Calculations on BaTi3Sb4 (space group Fmmm) with r2SCAN+rVV10 yield an energy of formation of -0.79 eV per atom.
With r2SCAN, we obtain for B2 S4 Sr1 (space group P4/nbm) a density of 2.88 g/cm³ and a cohesive energy of 4.81 eV/atom.